Simulation summary

Q: What does r2SCAN meta-GGA give for Mg$_3$Hf$_2$In$_3$ [Pmmm]?
A: The Hf-site V$_{zz}$ is -0.75 ×10²¹ V/m², the Hf quadrupolar asymmetry parameter η$_Q$ is 0.15, the magnitude of the Hf quadrupole coupling constant is 61.3 MHz and the highest nuclear quadrupole resonance frequency of hafnium is 13.1 MHz.

Q: What does r2SCAN meta-GGA give for TaCoGa2 [P4/mmm]?
A: The Ta-site V$_{zz}$ is 14.1 ×10²¹ V/m², the Ta quadrupolar asymmetry parameter η$_Q$ is 0.00, the magnitude of the Ta quadrupole coupling constant is 1081 MHz, the highest nuclear quadrupole resonance frequency of tantalum is 232 MHz, the Co-site V$_{zz}$ is 1.30 ×10²¹ V/m² and the Co quadrupolar asymmetry parameter η$_Q$ is 0.00.

Q: What does r²SCAN+rVV10 give for C$_{22}$H$_{22}$N$_4$NiO$_4$ [P$\bar{1}$]?
A: The Ni-site V$_{zz}$ is 3.02 ×10²¹ V/m², the Ni quadrupolar asymmetry parameter η$_Q$ is 0.56, the magnitude of the Ni quadrupole coupling constant is 11.8 MHz and the highest nuclear quadrupole resonance frequency of nickel is 6.21 MHz.

Q: What does r²SCAN+rVV10 give for RbNaTeBr6 [P312]?
A: The Rb-site V$_{zz}$ is -0.90 ×10²¹ V/m², the Rb quadrupolar asymmetry parameter η$_Q$ is 0.00, the magnitude of the Rb quadrupole coupling constant is 2.90 MHz, the highest nuclear quadrupole resonance frequency of rubidium is 1.45 MHz, the Na-site V$_{zz}$ is 0.18 ×10²¹ V/m² and the Na quadrupolar asymmetry parameter η$_Q$ is 0.00.

Q: What does r2SCAN meta-GGA give for PtCu$_2$Zn [Pmmn]?
A: The Cu-site V$_{zz}$ is 1.53 ×10²¹ V/m², the Cu quadrupolar asymmetry parameter η$_Q$ is 0.59, the magnitude of the Cu quadrupole coupling constant is 8.16 MHz, the highest nuclear quadrupole resonance frequency of copper is 4.31 MHz, the Zn-site V$_{zz}$ is -2.22 ×10²¹ V/m² and the Zn quadrupolar asymmetry parameter η$_Q$ is 0.76.

Task: estimate the r2SCAN meta-GGA result for Y2Pd5Au5 [C2/m].
Answer: Y-site V$_{zz}$ 1.79 ×10²¹ V/m² and Y quadrupolar asymmetry parameter η$_Q$ 0.00

Task: estimate the r²SCAN+rVV10 result for AuSnSbTe$_3$ [P2$_1$/m].
Answer: Sn-site V$_{zz}$ 6.21 ×10²¹ V/m², Sn quadrupolar asymmetry parameter η$_Q$ 0.69, Sb-site V$_{zz}$ 1.60 ×10²¹ V/m², Sb quadrupolar asymmetry parameter η$_Q$ 0.95, magnitude of the Sb quadrupole coupling constant 21.0 MHz and highest nuclear quadrupole resonance frequency of antimony 5.59 MHz

Q: What does r2SCAN meta-GGA give for Rb$_2$Cu$_2$ScS$_4$ [C2/m]?
A: The Rb-site V$_{zz}$ is -5.16 ×10²¹ V/m², the Rb quadrupolar asymmetry parameter η$_Q$ is 0.12, the magnitude of the Rb quadrupole coupling constant is 16.7 MHz, the highest nuclear quadrupole resonance frequency of rubidium is 8.35 MHz, the Cu-site V$_{zz}$ is -4.77 ×10²¹ V/m² and the Cu quadrupolar asymmetry parameter η$_Q$ is 0.96.

Q: What does r2SCAN meta-GGA give for CaIrIn4 [Pmma]?
A: The Ca-site V$_{zz}$ is -2.76 ×10²¹ V/m², the Ca quadrupolar asymmetry parameter η$_Q$ is 0.64, the magnitude of the Ca quadrupole coupling constant is 2.72 MHz and the highest nuclear quadrupole resonance frequency of calcium is 0.557 MHz.

Task: estimate the r²SCAN+U+rVV10 result for CsZn2CrBr8 [R-3].
Answer: Cs-site V$_{zz}$ 6.87 ×10²¹ V/m², Cs quadrupolar asymmetry parameter η$_Q$ 0.00, magnitude of the Cs quadrupole coupling constant 0.570 MHz, highest nuclear quadrupole resonance frequency of cesium 0.122 MHz, Zn-site V$_{zz}$ -3.48 ×10²¹ V/m² and Zn quadrupolar asymmetry parameter η$_Q$ 0.00

Task: estimate the r2SCAN meta-GGA result for lacunar spinel GaTi$_4$S$_8$.
Answer: Ga-site V$_{zz}$ -0.08 ×10²¹ V/m², Ga quadrupolar asymmetry parameter η$_Q$ 0.00, magnitude of the Ga quadrupole coupling constant 0.334 MHz, highest nuclear quadrupole resonance frequency of gallium 0.167 MHz, Ti-site V$_{zz}$ 1.80 ×10²¹ V/m² and Ti quadrupolar asymmetry parameter η$_Q$ 0.03

Task: estimate the r²SCAN+U+rVV10 result for FeNpI$_6$ [P$\bar{3}$1m].
Answer: Fe-site V$_{zz}$ -19.1 ×10²¹ V/m², Fe quadrupolar asymmetry parameter η$_Q$ 0.00, I-site V$_{zz}$ -23.1 ×10²¹ V/m², I quadrupolar asymmetry parameter η$_Q$ 0.61, magnitude of the I quadrupole coupling constant 384 MHz and highest nuclear quadrupole resonance frequency of iodine 108 MHz

Task: estimate the r²SCAN+rVV10 result for K$_2$Sc$_2$Sb$_2$S [I4/mmm].
Answer: K-site V$_{zz}$ -1.02 ×10²¹ V/m², K quadrupolar asymmetry parameter η$_Q$ 0.00, magnitude of the K quadrupole coupling constant 1.49 MHz, highest nuclear quadrupole resonance frequency of potassium 0.745 MHz, Sc-site V$_{zz}$ -3.90 ×10²¹ V/m² and Sc quadrupolar asymmetry parameter η$_Q$ 0.85

Task: estimate the r²SCAN+rVV10 result for Na$_2$Pb$_3$PaSe$_6$ [C2/m].
Answer: Na-site V$_{zz}$ -0.162 ×10²¹ V/m², Na quadrupolar asymmetry parameter η$_Q$ 0.71, magnitude of the Na quadrupole coupling constant 0.407 MHz and highest nuclear quadrupole resonance frequency of sodium 0.220 MHz

Task: estimate the r2SCAN meta-GGA result for NiCu2Zn2 [Cmmm].
Answer: Ni-site V$_{zz}$ 3.28 ×10²¹ V/m², Ni quadrupolar asymmetry parameter η$_Q$ 0.25, magnitude of the Ni quadrupole coupling constant 12.8 MHz, highest nuclear quadrupole resonance frequency of nickel 6.48 MHz, Cu-site V$_{zz}$ -1.64 ×10²¹ V/m² and Cu quadrupolar asymmetry parameter η$_Q$ 0.50

Task: estimate the r2SCAN meta-GGA result for YAgMgF6 [P42nm].
Answer: Ag-site V$_{zz}$ -4.50 ×10²¹ V/m², Ag quadrupolar asymmetry parameter η$_Q$ 0.47, Y-site V$_{zz}$ 3.20 ×10²¹ V/m², Y quadrupolar asymmetry parameter η$_Q$ 0.32, Mg-site V$_{zz}$ 0.38 ×10²¹ V/m² and Mg quadrupolar asymmetry parameter η$_Q$ 0.71

Q: What does r²SCAN+U give for RbMnNpBr6 [P-31c]?
A: The Rb-site V$_{zz}$ is -1.26 ×10²¹ V/m², the Rb quadrupolar asymmetry parameter η$_Q$ is 0.00, the magnitude of the Rb quadrupole coupling constant is 4.08 MHz, the highest nuclear quadrupole resonance frequency of rubidium is 2.04 MHz, the Mn-site V$_{zz}$ is -0.28 ×10²¹ V/m² and the Mn quadrupolar asymmetry parameter η$_Q$ is 0.00.

Q: What does r²SCAN+rVV10 give for Rb$_4$Ba$_2$SnP$_4$ [Cc]?
A: The Sn-site V$_{zz}$ is -3.42 ×10²¹ V/m² and the Sn quadrupolar asymmetry parameter η$_Q$ is 0.72.

Task: estimate the r2SCAN meta-GGA result for V$_5$TcSi$_2$ [P$\bar{4}$m2].
Answer: Tc-site V$_{zz}$ 11.6 ×10²¹ V/m², Tc quadrupolar asymmetry parameter η$_Q$ 0.00, magnitude of the Tc quadrupole coupling constant 36.2 MHz, highest nuclear quadrupole resonance frequency of technetium 6.04 MHz, Si-site V$_{zz}$ -0.52 ×10²¹ V/m² and Si quadrupolar asymmetry parameter η$_Q$ 0.35

Task: estimate the r2SCAN meta-GGA result for NbRuGa [P-62m].
Answer: Nb-site V$_{zz}$ 2.41 ×10²¹ V/m², Nb quadrupolar asymmetry parameter η$_Q$ 0.87, magnitude of the Nb quadrupole coupling constant 18.6 MHz, highest nuclear quadrupole resonance frequency of niobium 2.91 MHz, Ga-site V$_{zz}$ 6.90 ×10²¹ V/m² and Ga quadrupolar asymmetry parameter η$_Q$ 0.04

Task: estimate the r²SCAN+rVV10 result for Ta$_2$TeSe$_2$ [C2/m].
Answer: Te-site V$_{zz}$ -13.2 ×10²¹ V/m² and Te quadrupolar asymmetry parameter η$_Q$ 0.93

Task: estimate the r²SCAN+U result for Ce$_4$SiBr$_6$ [Pbam].
Answer: Si-site V$_{zz}$ -0.54 ×10²¹ V/m² and Si quadrupolar asymmetry parameter η$_Q$ 0.33

Q: What does r2SCAN meta-GGA give for Pd$_6$InGe [P4/mmm]?
A: The In-site V$_{zz}$ is 1.20 ×10²¹ V/m², the In quadrupolar asymmetry parameter η$_Q$ is 0.00, the magnitude of the In quadrupole coupling constant is 22.4 MHz, the highest nuclear quadrupole resonance frequency of indium is 3.74 MHz, the Ge-site V$_{zz}$ is -0.59 ×10²¹ V/m² and the Ge quadrupolar asymmetry parameter η$_Q$ is 0.00.

Q: What does r2SCAN meta-GGA give for CoAgAl$_2$ [P4/mmm]?
A: The Al-site V$_{zz}$ is 1.07 ×10²¹ V/m², the Al quadrupolar asymmetry parameter η$_Q$ is 0.00, the magnitude of the Al quadrupole coupling constant is 3.79 MHz and the highest nuclear quadrupole resonance frequency of aluminum is 1.14 MHz.